diffusion Monte Carlo on cohesion (with LDA's fixed nodes) predicts that Na3PO4 in R3c has an atomisation energy per atom calculated with diffusion QMC of 4.61 eV/atom. In the lab, Na3PO4 (P-421c) shows a cohesive energy of 3550.7 kJ/mol (enthalpy of atomisation at 298.15 K).